Simulation summary

C on O's site next to interstitial H in monoclinic HfO2 [P21/c] (on the O site with 3 Hf neighbours at a mean 2.08 Å, net spin 0 μB at charge +3 and 1 μB at charge +2, in a metastable form at charge +3) was studied in DD-r2SCAN (remark: it has rearranged away from the named sites; one charge is never the lowest (negative U); the host also self-traps holes; such values missed their lab check), where its photon energy of vertical emission on hole capture at charge +2, if radiative equals 0.53 eV.